First-principles data

compound; space group; case; theory; remark; result
Sn6GeO8; P63mc; neutral O vacancy (site 3 of 4), 30-atom cell; r2SCAN; -; "computed maximum gap around the Fermi energy 0.989 eV; computed energy gap between occupied and unoccupied states 0.989 eV"
Co₅Pd; P3̄m1, trigonal; -; PBEsol+SOC; -; "density of electronic states g(E) within roughly 0.4 eV on either side of the Fermi level 0.979 states/eV per atom; maximum site-projected spin moment 1.771 μ_B; maximum absolute local orbital moment 0.086 μ_B"
SnSiCo₆Ge₄; P6/mmm, hexagonal; -; HSE06; -; computed band gap E_g 0.00 eV
NbPd4; I4/m; (100) surface, 15.6 Å film; LDA; doubtful: it includes the strain energy of another functional's geometry; surface energy γ 2.49 J/m²
VCo₃(0001) surface; P6₃/mmc, hexagonal; 12.0-Å-thick slab; PBEsol; doubtful; computed band gap E_g 0.00 eV
Nb8Sn; I4/mmm; (100) surface, 9.8 Å film; WC; doubtful: it includes the strain energy of another functional's geometry; surface energy γ 2.70 J/m²
W₂Mo₁₃(110) surface; P1̄, triclinic; 8.4-Å-thick slab; r2SCAN+SOC; doubtful: a label or description may not fit the structure that was computed; work function Φ 3.66 eV
TiMnRhCo(110) surface; F4̄3m, cubic; 4.2-Å-thick slab; PBEsol; -; surface energy γ 2.24 J/m²
Sn₃PtS₇Te; R3m, rhombohedral; -; r2SCANh+SOC; -; "computed maximum gap around the Fermi energy 1.002 eV; computed energy gap between occupied and unoccupied states 1.002 eV"
Cu₃SbSe₄; I4̄2m, tetragonal; Sb-site vanadium, sublattice concentration 1/4; LDA; -; density of electronic states g(E) within roughly 0.4 eV on either side of the Fermi level 0.427 states/eV per atom
Mg₃Zr; P4/mmm, tetragonal; neutral Kr interstitial defect (Krᵢ), Zr-rich case, periodic cell with 48 atoms; HSE06; doubtful: it includes the strain energy of another functional's geometry; formation enthalpy 6.39 eV
TaTe₄; C2/c, monoclinic; Ta-site Lu (Lu_Ta), sublattice concentration 1/6; MACE-MPA-0+D3(BJ) (machine-learned potential); -; energy of substitution -1.46 eV
Ba₂HgS₃; Pnma, orthorhombic; neutral vacant S site (Va_S) (site 3 of 3), 48-atom cell, chemical potentials of the pure elements; PBEsol; -; formation enthalpy 1.73 eV
Rb₂LiAs(010) surface; Cmcm, orthorhombic; 20.5-Å-thick slab; PBEsol; -; ionization potential (IP) 1.92 eV
Cd4Sn5GeO16; P-1; neutral Ge interstitial, 26-atom cell, from the pure elements; PBEsol+D3(BJ); doubtful: it includes the strain energy of another functional's geometry; formation enthalpy 0.27 eV
Cd3Zn2Te5; Cm; -; bond-order (force field); without LO-TO splitting; ω_max(Γ) 233 cm⁻¹
BrCl; Cmcm, orthorhombic; -; HSE06+D3(BJ); -; computed band gap E_g 3.01 eV
Ti3Ga; -; (111) film, about 9 Å thick, with Al for the outermost Ga; PBEsol; -; computed band gap E_g 0.00 eV
Ti₅TaRu₆; Immm, orthorhombic; -; PET-OMat-S (machine-learned potential); -; B_0 212 GPa
Zr₄GaB; P4/mcc, tetragonal; -; LDA; -; heat of formation -0.43 eV/atom
In5AlNP5; Cm; neutral In vacancy (site 1 of 5), 24-atom cell; r2SCANh; doubtful: the moment doesn't fit the electron count, so bands are partly filled on this k-mesh; "computed maximum gap around the Fermi energy 0.581 eV; computed energy gap between occupied and unoccupied states 0.000 eV; net spin magnetic moment per cell 2 μ_B; maximum site-projected spin moment 0.594 μ_B"
CaPdTeO₆; P312, trigonal; -; r2SCAN; -; average volume per atom 12.9 Å3/atom
Sc₆Fe₃Zn₃B₂C; C2/m, monoclinic; -; r2SCAN; -; "density of electronic states g(E) within roughly 0.4 eV on either side of the Fermi level 0.531 states/eV per atom; spin polarization around the Fermi energy -29.01 %; maximum site-projected spin moment 1.539 μ_B"
Cd₅ZnS₅Se; Cm, monoclinic; S-site As (As_S) (site 1 of 5), x_As = 6.67%; r2SCAN; -; "net spin magnetic moment per cell 1 μ_B; maximum site-projected spin moment 0.270 μ_B"